Simulation summary

Calculations on the reaction PH3(g) → PH2* + H* (dissociative adsorption) at facing atoms of two dimer rows (bare Si and bare Si) on clean Si(001)-2×1 (2.36 nm² cell) with r2SCAN+rVV10 yield a zero-point vibrational contribution to the activation energy out of the adsorbed precursor state of -0.13 eV, a ZPE correction to the apparent activation barrier, measured from the separated reactants of -0.03 eV and a ΔZPE_ads before reaction of 0.10 eV.